Task: estimate the HSE06-D3(BJ)//r2SCAN+rVV10 result for the reaction C6H6N* + H2 → aniline + H* at a full inhibitor layer of aniline (bound by aniline + OH* → C6H6N* + H2O; 3.6 per nm²) on wurtzite-type CoO(0001) surface with a bridging OH coverage of 5.7 nm⁻² (model of the native oxide of Co) (1.40 nm² cell) (remark: r2SCAN+rVV10 missed its lab check on layers' densities and losses; includes a rearrangement of the surface; the reference surface relaxed to a lower form; the surface rearranged as it relaxed).
Answer: reaction barrier from the adsorbed state 0.51 eV

Task: estimate the a mean-field microkinetic model on rev-vdW-DF2 (worse than guessing on published processes) result for RuCl4/AlCl3/H2 thermal ALD of RuAl (dosed in that order) on Al-terminated RuAl(100) (doses: 10 Pa for 2 s then 100 Pa for 10 s then 100 Pa for 10 s, with 5 s purges) (remark: this model missed its lab check; growth from the precursor alone may be false; no growth of RuAl; that may be false, as this functional puts deposition too far uphill).
Answer: net Al growth per cycle at 100 °C 0.00 atoms/nm² and net Ru growth per cycle at 100 °C 0.00 atoms/nm²

Task: estimate the optB88-vdW//rev-vdW-DF2 result for the reaction CH2C(C)CHC* → CH2CCHC* + C* on Ru(0001) precovered with 9.8 O per nm² (1.02 nm² cell) (remark: the same calculation in rev-vdW-DF2 missed its lab check on clean surfaces' barriers; the barrier may be too high, as the path starts above the reactants' lowest state).
Answer: transition-state destabilisation relative to the clean surface, both energies referenced to the gas (positive = less stable) 2.48 eV

Q: What does r2SCAN+rVV10 give for wurtzite-type GaN with scandium substituted on 25% of the cation sites ((0001) film at -2% biaxial strain, one quasi-random Ga36Sc12N48 cell) (remark: not checked against measurements)?
A: The low-frequency dielectric constant for E ⊥ c, clamped cell is 10.03 and the static dielectric constant along c at fixed strain is 11.65.

Task: estimate the ωB97M-V//ωB97X-D3(BJ) result for the gas-phase dissociative electron attachment e⁻ + InMe2(iPr) → InMe(iPr) + CH3⁻ (remark: not checked against measurements).
Answer: 0 K thermochemical threshold energy 2.65 eV

Q: What does TASK on r2SCAN+rVV10 geometries give for a shorted capacitor of wurtzite AlN (0001) between MoO2-ended SrMoO3(001) electrodes (8 cation planes thick, cubic perovskite SrMoO3 strained to fit the film, single domain) (remark: the same calculation in HSE06 missed its lab check; an electrode reconstructed; an interface reacted; sensitive to spin)?
A: The n-type SBH (polarization away from the interface) is 4.49 eV, the electron barrier Φ_e at the interface with positive bound polarization charge is 3.02 eV, the Schottky barrier for holes Φ_Bp (P away from the contact) is 1.48 eV and the Φ_p (P pointing toward the interface) is 2.95 eV.

Task: estimate the HSE06 result for a Te-vacancy complex (v_Si–Te_Si) in diamond cubic Si (space group Fd-3m, no. 227) (charge +1, spin 1/2, about Cs symmetry, nucleus: Si with 4 Si at 2.35 to 2.36 Å, 5.9 Å from the atom with the most spin) (remark: the isotropic part lacks core polarization).
Answer: isotropic ²⁹Si hyperfine parameter A_iso -10.3 MHz and anisotropic HF interaction constant b for ²⁹Si (defined by A∥ = a + 2b) -1.87 MHz

Q: What does r2SCAN give for the bound H–vacancy pair, with the vacancy on the Cu site, in CuAl2 (space group I4/mcm, no. 140) (H next to 2 Al) (remark: not checked against measurements; a site further from the vacancy may bind it more)?
A: The interstitial H–vacancy binding energy without zero-point correction (positive = attractive) is -0.01 eV and the E_b of interstitial H to the vacancy (with ZPE, E_b > 0 for attraction) is -0.02 eV.

Q: What does PBE0-D3(BJ) give for the gas-phase reaction SiF3(hmds) → SiF3 + hmds (hmds: bis(trimethylsilyl)amido) (remark: not checked against measurements)?
A: The bond dissociation energy at 298 K (as an enthalpy) is 501.7 kJ/mol and the entropy of reaction at 298 K and 1 bar is 213 J/(mol K).

Q: What does transition-state theory on PBE0-D3(BJ) give for the gas-phase reaction AsI3 + NH3 → AsI2(NH2) + HI (remark: not checked against measurements; the saddle lies below the separated products; the barrier from the reactants' complex may be much higher)?
A: The log10(k′/s⁻¹), with k′ the pseudo-first-order rate constant at 100 Pa co-reactant and 200 °C is -2.7, the log10(k′/s⁻¹), with k′ the pseudo-first-order rate constant at 100 Pa co-reactant and 300 °C is -1.7 and the log10(k′/s⁻¹), with k′ the pseudo-first-order rate constant at 100 Pa co-reactant and 400 °C is -1.0.

Task: estimate the PBE0-D3(BJ)/SMD//B3LYP-D4 with no outer waters result for the ligand-exchange equilibrium [MoO2(O2)(H2O)2] + H2O2 ⇌ [MoO(O2)2(H2O)2] + H2O in water (ligand, in any protonation state: peroxide) (remark: not checked against measurements, and ωB97M-V/SMD's mean absolute error on binding constants is 8.1 log units).
Answer: decadic logarithm of K_eq at 25 °C 5.6

Q: What does r2SCAN+rVV10 give for a Br atom (bonded to Hf, and to 3 Mo of the surface; one of 2 alike) of intact adsorbed HfBr4 on pristine molybdenum (110) substrate (coverage 0.89 per nm²) (remark: partly dissociated, with a bond stretched by over 18%)?
A: The bonded Br–Hf distance is 2.97 Å, the distance from Br to the nearest surface Mo atom is 2.69 Å, the longest Br–Mo bond length to the surface is 2.92 Å and the vertical position with respect to the top non-H surface atom prior to adsorption is 2.2 Å.

Q: What does r2SCAN on r2SCAN+rVV10 geometries give for a Cl atom (in AlCl3; bonded to Al; one of 6 alike) of reacted Al2Cl6 (split into 2 × AlCl3 (on O)) on low-cristobalite SiO2 (101) facet terminated by single silanols at 4.9/nm² (coverage 0.61 per nm²) (remark: other products may be lower)?
A: The ground-state partial charge on Cl from Bader analysis is -0.80 e, the Bader charge of Cl with the core hole (hole charge included) is 0.04 e, the Bader electrons gained by the adsorbate upon core-hole creation (overestimates the charge transfer) is 0.08 and the CLS_max − CLS_min for Cl 2p3/2 over like atoms (initial state) is 0.74 eV.

Q: What does r2SCAN ΔSCF on HSE06 geometries give for a Si atom (bonded to 1 O at 1.65 Å and 3 Si at 2.35 to 2.39 Å; 1.0 Å into the Si from the interface) in a stack of SiO2-on-silicon system with (110) substrate orientation (remark: atoms' shifts narrowly missed their lab check; one small model of the interface; the frozen core made Si's shifts 12% too large in test molecules)?
A: The E_B − ⟨E_B⟩ for Si 2p (average taken inside the Si layer) is 0.83 eV.

Task: estimate the CCSD(T)//ωB97X-D3(BJ) result for the gas-phase dissociative ionization e⁻ + AsH(NH2) → As(NH2) + H⁺ + 2 e⁻ (remark: not checked against measurements; a ground state's spin is unsure).
Answer: 0 K thermochemical threshold energy 16.48 eV

Task: estimate the r2SCAN+rVV10 result for SiMe3(NHSiMe3) adsorbed on a free sheet of graphene (coverage 0.77 per nm², intact).
Answer: surface distortion energy 0.00 eV, adsorbate distortion energy 0.04 eV, interaction energy of the strained adsorbate and surface in the distortion/interaction analysis -0.55 eV and ΔE_c,nl on adsorption (nonlocal dispersion term) -0.39 eV